Calculated properties

| Compound | Symmetry | Case | Functional | Remark | Result | measured |
|---|---|---|---|---|---|---|
| LaNi2BiC | Cmcm | - | MACE-MPA-0 (machine-learned potential) | - | arithmetic mean of the Voigt and Reuss shear moduli 27.81 GPa; E_Hill 74.01 GPa; Poisson's ratio ν_H in the Hill approximation 0.331; polycrystalline longitudinal elastic wave velocity v_l 3.578 km/s; isotropic aggregate V_S 1.799 km/s; θ_D^el 227.3 K | - |
| Au₂CuTa | P4mm, #99 | - | GGA-PBEsol | - | lowest q = 0 optical phonon frequency ν_opt (minus sign if imaginary) 67.91 cm-1; phonon resistivity ρ_ph perpendicular to c at T = 300 K 13.52 μΩ-cm; e-ph resistivity at 300 K (I ∥ c) 27.92 μΩ-cm; λ 0.463; electronic MFP λ_e (T = 300 K) 6.324 nm | - |
| Ag₂AuIn | P4/mmm, #123 | - | GGA-PBEsol | - | lowest q = 0 optical phonon frequency ν_opt (minus sign if imaginary) 74.76 cm-1 | - |
| C₂O₆SrZn | R-3, #148 | (10-10) biaxial strain, ε = +0.75% | GGA-PBEsol | - | cell volume per atom 11.6 Å³ per atom | - |
| MgAsPN4 | Cc | - | r²SCAN | - | lowest q = 0 optical phonon frequency ν_opt (minus sign if imaginary) 154.5 cm-1; mean electronic dielectric constant ε_∞ 4.215; n_∞ (orientational average) 2.053 | - |
| AlNbZn₂ | P4/mmm, #123 | - | OFR2 | - | computed band gap E_g 0.00 eV | - |
| CuGa₂Pd₄Y | P4/mmm, #123 | - | r²SCAN | - | formation energy per atom -0.61 eV atom⁻¹ | - |
| Ga₂NSb | Pmc2₁, #26 | under uniaxial strain of +2.4% in the [100] direction, other dimensions fixed | r²SCAN | - | density of electronic states g(E) within roughly 0.2 eV on either side of the Fermi level 0.157 states/eV per atom; ΔE vs. the undeformed cell 4.321 meV per atom; applied uniaxial stress (σ > 0 for tension) 3.034 GPa | - |
| O₄VY | I4₁/amd, #141 | - | r²SCAN | - | crystallographic density D_x 4.229 g/cc; mean distance to the closest neighbouring atom 1.810 Å; lattice constant a 7.131 Å; lattice constant c 6.296 Å; average distance between V and its 4 nearest neighbours 1.711 Å | density = 4.22 g/cm³ (298 K), a = 7.123, c = 6.291 Å (zircon) |
| CrSi2-type Ge₂Ta | - | at 15 GPa | PET-OMAD-S (machine-learned potential) | without LO-TO splitting | top zone-centre optical mode 279 cm-1 | - |
| AsCl₂F | Cm, #8 | at 3 GPa | rVV10 | - | computed direct gap E_g,dir 3.086 eV | - |
| RhW₃ | Pm-3m, #221 | - | SCAN | - | formation energy per atom 0.15 eV atom⁻¹ | - |
| BCl₂KSe₃Zn₂ | R32, #155 | - | r²SCAN | - | computed direct gap E_g,dir 2.916 eV | - |
| IrSr₂Zn | Amm2, #38 | - | HISS+SOC | - | computed band gap E_g 0.00 eV | - |
| AlInZr₂ | Cmmm, #65 | - | r²SCAN | - | λ 0.450; electronic MFP λ_e (T = 300 K) 6.481 nm | - |
| NiSc₂Zn | Amm2, #38 | - | HSE06 | - | lowest q = 0 optical phonon frequency ν_opt (minus sign if imaginary) 120.8 cm-1 | - |
| BaMgTiSe4 | P4/nbm | - | SevenNet-0 (machine-learned potential) | - | compression modulus 20 GPa | - |
| BaBSe3 | P1 | on the lattice of BaBS3 | r2SCAN0 | - | computed direct gap E_g,dir 2.627 eV | - |
| MoSiW₂ | Ama2, #40 | - | PET-MAD-S 1.6 (machine-learned potential) | without LO-TO splitting | top zone-centre optical mode 324 cm-1 | - |
| Cd₂Sb₄SiSn | I-42m, #121 | - | GGA-PBEsol | - | C33 65.16 GPa; C44 24.72 GPa; Poisson's ratio ν_H in the Hill approximation 0.328; polycrystalline longitudinal elastic wave velocity v_l 3.560 km/s; isotropic aggregate V_S 1.800 km/s; θ_D^el 189.2 K | - |
| BaAg2Si2 | I4/mmm | - | PBEsol+D3(BJ) | - | formation energy per atom -0.34 eV atom⁻¹ | - |
| CoIn2 | I4/mcm | - | r²SCAN | doubtful | density of electronic states g(E) within roughly 0.2 eV on either side of the Fermi level 0.649 states/eV per atom; arithmetic mean of the Voigt and Reuss shear moduli 53.31 GPa; E_Hill 136.1 GPa; C11 159.5 GPa; C12 65.32 GPa; C13 60.04 GPa | - |
| KP₃Zn₄ | R-3m, #166 | - | BLYP | doubtful: it includes the strain energy of another functional's geometry | formation energy per atom -0.34 eV atom⁻¹ | - |
| RbGaH4 | F-43m | on the lattice of CsGaH4 | r²SCAN | without LO-TO splitting | top zone-centre optical mode 1844 cm-1 | - |
| Ag₂Ni₂SbSn | P4mm, #99 | - | GGA-PBEsol | - | compression modulus 123 GPa | - |
| AsLaZn | P3m1, #156 | - | LDA | - | cell volume per atom 21.5 Å³ per atom | - |
| SrPtGe3 | I4mm | +3.6% uniaxial strain along [001] | WC | - | density of electronic states g(E) within roughly 0.2 eV on either side of the Fermi level 0.317 states/eV per atom; ΔE vs. the undeformed cell 6.744 meV per atom; applied uniaxial stress (σ > 0 for tension) 3.062 GPa | - |
| F₄LaLu₃Se₄ | Imm2, #44 | - | GGA-PBEsol | - | static ε_r 23.6 | - |
| AuCaO₂ | C2/m, #12 | - | vdW-DF3-opt1 | - | cell volume per atom 13.8 Å³ per atom | - |
| Al₂As₃In₂Sb | Cm, #8 | - | B1WC | - | computed direct gap E_g,dir 1.095 eV | - |
| Au₄Fr₄SSe₃ | Imm2, #44 | at 3 GPa | GGA-PBEsol | without LO-TO splitting | top zone-centre optical mode 344 cm-1 | - |
| Al₂AsP | C222, #21 | - | r²SCAN | - | cell volume per atom 21.7 Å³ per atom | - |